Calculated properties

4H-silicon carbide, Ge_Si–H_i pair, 4H polytype, charge 0, spin 1/2, on the quasi-cubic site of Si, about Cs symmetry, nucleus: C with 3 Si at 1.87 to 1.90 Å, 1 Ge at 1.96 Å and 1 H at 2.11 Å, 2.11 Å from the atom with the most spin, mean of 2 alike by DD-PBE0 on HSE06 geometries (remark: this charge is never the stable one) => isotropic ¹³C hyperfine coupling a 20.3 MHz, axial ¹³C hyperfine coupling b (A∥ = a + 2b) 3.83 MHz, net spin on the atom (in its Voronoi cell) 0.035 electrons
diamond (carbon), C_i defect, charge +1, spin 1/2, about D2 symmetry, nucleus: C with 4 C at 1.55 to 1.58 Å, 2.57 Å from the atom with the most spin, mean of 4 alike by DD-PBE0 on HSE06 geometries => isotropic ¹³C hyperfine coupling a 4.23 MHz, axial ¹³C hyperfine coupling b (A∥ = a + 2b) 0.90 MHz, net spin on the atom (in its Voronoi cell) 0.005 electrons
alpha-alumina, C_Al–V_Al pair, charge +1, spin 3/2, about C1 symmetry, nucleus: C with 3 O at 1.28 to 1.29 Å, part of the defect, 6.51 Å from the atom with the most spin by HSE06 hybrid DFT (remark: a state with opposed spins is lower; the ground state is unsure) => isotropic ¹³C hyperfine coupling a 0.01 MHz, axial ¹³C hyperfine coupling b (A∥ = a + 2b) 0.29 MHz, net spin on the atom (in its Voronoi cell) 0.000 electrons
Si (silicon), C_Si–Co_i pair, charge 0, spin 1/2, about C2v symmetry, nucleus: C with 4 Si at 1.97 to 1.99 Å, part of the defect, 3.12 Å from the atom with the most spin by HSE06 hybrid DFT => isotropic ¹³C hyperfine coupling a -49.1 MHz, axial ¹³C hyperfine coupling b (A∥ = a + 2b) 0.60 MHz, net spin on the atom (in its Voronoi cell) -0.028 electrons, net s spin on the atom (in its PAW sphere) -0.007 electrons, net p spin on the atom (in its PAW sphere) -0.011 electrons
beta-silicon nitride, C_Si–V_N pair, charge -2, spin 1/2, on the N site with 3 Si at a mean 1.74 Å, about C1 symmetry, nucleus: C with 2 N at 1.45 to 1.47 Å and 1 Si at 1.97 Å, part of the defect and with the most spin by PBEsol on HSE06 geometries => isotropic ¹³C hyperfine coupling a 158 MHz, axial ¹³C hyperfine coupling b (A∥ = a + 2b) 64.7 MHz, net spin on the atom (in its Voronoi cell) 0.618 electrons
alpha-quartz silica, C_Si–O_i pair, charge -1, spin 1/2, about C1 symmetry, nucleus: C with 4 O at 1.32 to 1.42 Å, part of the defect, 2.77 Å from the atom with the most spin by HSE06 hybrid DFT (remark: this charge is never the stable one) => isotropic ¹³C hyperfine coupling a -5.43 MHz, axial ¹³C hyperfine coupling b (A∥ = a + 2b) 1.12 MHz, net spin on the atom (in its Voronoi cell) -0.003 electrons, net s spin on the atom (in its PAW sphere) -0.001 electrons, net p spin on the atom (in its PAW sphere) -0.003 electrons
beta-gallium oxide, C_O–N_O pair, charge 0, spin 1/2, on the O site with 3 Ga at a mean 1.87 Å and the O site with 3 Ga at a mean 1.87 Å, about Cs symmetry, nucleus: C with 1 N at 1.43 Å and 3 Ga at 2.01 to 2.06 Å, part of the defect and with the most spin by PBEsol on HSE06 geometries (remark: this charge is never the stable one) => isotropic ¹³C hyperfine coupling a 34.5 MHz, axial ¹³C hyperfine coupling b (A∥ = a + 2b) 42.6 MHz, net spin on the atom (in its Voronoi cell) 0.443 electrons